r2SCAN+rVV10 predicts that a free-standing (101) film of 8 cation layers cut from polar orthorhombic (Pca21) HfO2 (polar axis c, with 3 × (O replaced by 2 F) on each face per 36 Å² cell) (remark: not checked against measurements; includes the effect of the field from its faces' net charge; it may have no barrier to the lower form; only metastable) has an excess stress per face along the cell's 5.01 Å edge (positive if tensile) of 0.90 N/m, an excess stress per face perpendicular to the cell's 5.01 Å edge (positive if tensile) of 0.79 N/m and a magnitude of the shear excess stress per face along the cell's 5.01 Å edge of 1.54 N/m.